Q: What does r²SCAN+rVV10 give for a (100)-oriented MgGa2SiAs4 surface (Pmn21)?
A: The surface formation energy is 0.8 J/m².

Q: What does r2SCAN give for the (11-28) surface of Ba4Zn3Ga5 (P-6m2)?
A: The surface formation energy is 0.7 J/m².

Task: estimate the r2SCAN result for a (100)-oriented Sn3Ge5Si2O20 surface (P2).
Answer: surface formation energy 1.4 J/m²

Q: What does r2SCAN give for a (01-11)-oriented Ca2MgHgS4 surface (P-3m1) (remark: perhaps lowered by a distortion)?
A: The surface formation energy is 0.4 J/m².

Q: What does r2SCAN give for a (010)-oriented CuMg2AlS4 surface (Pmn21)?
A: The surface formation energy is 0.6 J/m².

Q: What does r2SCAN give for a (010)-oriented Li5SbO5 surface (C2/m)?
A: The surface formation energy is 0.8 J/m².

Q: What does r2SCAN give for a (010)-oriented lead metatantalate surface (Pm)?
A: The surface formation energy is 1.1 J/m².

Task: estimate the r2SCAN result for a (111)-oriented Ta3Ru surface (Fm-3m).
Answer: surface formation energy 3.1 J/m²

Q: What does r²SCAN+rVV10 give for a (210)-oriented MgAl2SiP4 surface (Pmn21)?
A: The surface formation energy is 1.0 J/m².

Task: estimate the PBEsol result for a (112)-oriented divanadium hydride surface (C222).
Answer: surface formation energy 2.6 J/m²

Task: estimate the r2SCAN result for a (0001)-oriented AlIrO3 surface (P63/mmc).
Answer: surface formation energy 2.0 J/m²

Q: What does r2SCAN give for the (100) surface of Li2SiAs2 (Fdd2)?
A: The surface formation energy is 0.6 J/m².

Q: What does r2SCAN give for a (010)-oriented GaRh3S6 surface (P21)?
A: The surface formation energy is 0.7 J/m².

Task: estimate the r2SCAN result for a (100)-oriented Rb2InAlSn4 surface (P21).
Answer: surface formation energy 0.3 J/m²

Task: estimate the r²SCAN+rVV10 result for a (103)-oriented Zn4In2Te5 surface (I41/amd).
Answer: surface formation energy 0.4 J/m²

Task: estimate the r2SCAN result for a (100)-oriented Sr3Al2Si3O12 surface (Ia-3d).
Answer: surface formation energy 1.2 J/m²